First-principles data

With r2SCAN+rVV10, we obtain for Ag$_2$ZrTe$_3$ (C2/m) a cell volume per atom of 27.8 Å³ per atom.

With HSE06, we obtain for Zr$_3$GeO$_8$ (I-42m) a calculated min. direct gap of 5.94 eV.